First-principles data

1. GeS (P63/mmc): PBE (remark: doubtful: it includes the strain energy of another functional's geometry) ΔE relative to Pnma 114.9 meV/atom
2. CuPd5Sn6 (No. 164): SevenNet-l3i5 (machine-learned potential) heat of formation -0.42 eV per atom
3. MgZn4O5 (R3m), -2% biaxial strain in the (10-10) plane: MACE-MPA-0 (machine-learned potential) elastic strain energy 5.851 meV/atom, half-trace of the in-plane stress tensor (compression negative) -3.744 GPa
4. HfO8Sn2Zr (No. 47): HSE06+D3(BJ) calculated bandgap energy 3.43 eV
5. MnTe (manganese telluride) (No. 194): PBEsol+SOC magnetic moment per atom 0.00 μB per atom
6. HfMoS4 (No. 187): PBE+D3(BJ) (remark: doubtful) density of states within about 0.2 eV of the Fermi energy 0.144 states/eV per atom
7. PbTi3Ge4 (Amm2), on the lattice of PbSi3Ge4: AM05 magnetic moment per atom 0.14 μB per atom
8. NiW2 (No. 225): PBE atomic volume 16.0 Å³/atom